DFT results

DD-PBE0 on HSE06 geometries run on wurtzite GaN (P63mc), Mn on Ga's site next to interstitial N, charge 0, spin 5/2, about C1 symmetry, nucleus: Ga with 4 N at 1.92 to 1.96 Å, 3.13 Å from the atom with the most spin (remark: a state with opposed spins is lower; not HSE06's ground state; the sign means little, as η is near 1) finished: ⁶⁹Ga quadrupolar coupling constant C_Q = -7.37 MHz
HSE run on beta-Ga2O3 (C2/m, no. 12), F_O-Mg_Ga complex, charge +1, spin 1/2, on the O site with 3 Ga at a mean 1.91 Å and the Ga site with 6 O at a mean 2.00 Å, about C1 symmetry, nucleus: Ga with 4 O at 1.80 to 1.92 Å, 1.92 Å from the atom with the most spin finished: ⁶⁹Ga quadrupolar coupling constant C_Q = 33.7 MHz, asymmetry parameter η = 0.24, spin density integrated over the atom's Voronoi cell = -0.005 electrons, l = 0 projected spin population in the atom's PAW sphere = -0.005 electrons, net p-electron spin within the atom's projector augmented-wave sphere = -0.009 electrons, d-projected spin magnetization within the atom's PAW sphere = 0.005 electrons